Calculated properties

Fe2Co3Pd3 (P-1)
functional: r2SCAN
remark: doubtful: it relaxed to a cell whose proportions differ from the given one's by over 8%
average DOS within approximately ±0.4 eV of the Fermi level: 0.741 states/eV per atom
spin polarization near EF: -64.36 %
maximum site-projected spin moment: 3.106 μB

PtAl3 (Pnma), (100) surface, 3.4 Å film
functional: PBEsol
mean NN distance: 2.481 angstrom
geometric slab thickness excluding atomic radii: 2.948 angstrom
minimum interatomic distance: 2.462 angstrom

hexagonal NbAuAl (P-6m2, no. 187)
functional: HSE06
average DOS within approximately ±0.4 eV of the Fermi level: 0.444 states/eV per atom

monoclinic Y2ScWHf3N8 (C2/m, no. 12)
functional: MACE-MPA-0 (machine-learned potential)
atomic volume: 12.8 Å^3/atom

Y2CoZn (Fm-3m), (110) surface, 12.0 Å film
functional: MACE-MPA-0 (machine-learned potential)
surface energy γ: 1.01 J/m^2

triclinic RbHSeO4 (P1, no. 1), point defect V_H⁰ (site 2 of 3), calculated in a cell of 42 atoms
functional: HISS
computed max. energy gap near EF: 3.421 eV
computed HOMO-LUMO gap: 3.346 eV
total spin magnetic moment of the cell: 1 μB
maximum site-projected spin moment: 0.760 μB

pyrite-type PbO2, point defect Se_O, 1 out of 16
functional: MS1
remark: doubtful: it includes the strain energy of another functional's geometry
energy of substitution: 3.01 eV

monoclinic WMo4S8Se2 (Cm, no. 8), point defect P_S (site 4 of 8), 1 out of 24
functional: r2SCAN
remark: doubtful: it includes the strain energy of another functional's geometry
energy of substitution: 1.77 eV

cubic VMnCoSi(110) surface (F-43m, no. 216), film 7.9 angstroms in thickness
functional: optPBE-vdW
average DOS within approximately ±0.2 eV of the Fermi level: 0.755 states/eV per atom
spin polarization near EF: 0.45 %
maximum site-projected spin moment: 0.161 μB

orthorhombic Rb2ZnGe(010) surface (Cmcm, no. 63), film 19.6 angstroms in thickness
functional: r2SCAN
surface energy γ: 0.47 J/m^2

V5GaGe2 (I4/mcm)
functional: PET-MAD-S 1.6 (machine-learned potential)
C44: 77.62 GPa
Voigt-Reuss-Hill Poisson ratio ν_VRH: 0.257
vL (polycrystal): 6.455 km s⁻¹
polycrystalline transverse sound velocity: 3.693 km s⁻¹
Debye temperature derived from elastic moduli: 510.6 K

LaCu7O12 (Im-3), neutral Cu vacancy (6-fold site), 40-atom cell, from the pure elements
functional: r2SCAN+D3(BJ)
energy of formation: 4.08 eV

SrPtAs (I41md), Ca substituting for Sr, 1 in 10
functional: PBEsol
average DOS within approximately ±0.4 eV of the Fermi level: 0.405 states/eV per atom

NbMoSe4, neutral Nb vacancy in a sheet, 36-atom cell
functional: PBEsol
workfunction: 5.37 eV

orthorhombic Mg5In6Ga(001) surface (Immm, no. 71), film 20.2 angstroms in thickness
functional: N12
workfunction: 3.67 eV

cubic BNbO4 (F-43m, no. 216)
functional: LDA
average ε∞: 2.847
static refractive index n(0) averaged over directions: 1.687
optical anisotropy Δn (ne − no): 0.000

tetragonal ZrNi2Cu (I4/mmm, no. 139)
functional: r2SCAN
average DOS within approximately ±0.4 eV of the Fermi level: 0.414 states/eV per atom

tetragonal Pd4Zn2GaSn (P4/mmm, no. 123)
functional: OFR2
average DOS within approximately ±0.4 eV of the Fermi level: 0.393 states/eV per atom

hexagonal Y2CuAs2(11-20) surface (P63/mmc, no. 194), film 8.1 angstroms in thickness
functional: HSE06
workfunction: 3.62 eV

orthorhombic Co2Ni2GeSi3(110) surface (Fmm2, no. 42), film 8.8 angstroms in thickness
functional: r2SCAN
magnetic moment per atom: 0.19 μB/atom

tetragonal HgInCl (I4/mmm, no. 139)
functional: HSE06
remark: doubtful: it includes the strain energy of another functional's geometry
formation enthalpy: -0.55 eV per atom

BaIn4Ga3 (P4/mmm)
functional: r2SCAN
average DOS within approximately ±0.4 eV of the Fermi level: 0.309 states/eV per atom

YFeAl4 (Pmma), (001) surface, 13.3 Å film
functional: PBEsol
average DOS within approximately ±0.2 eV of the Fermi level: 0.596 states/eV per atom

tetragonal Ag3Sn (I4/mmm, no. 139), point defect V_Ag⁰ (site 2 of 2), 32-atom host supercell, Ag-rich regime
functional: r2SCAN
remark: doubtful
energy of formation: 0.27 eV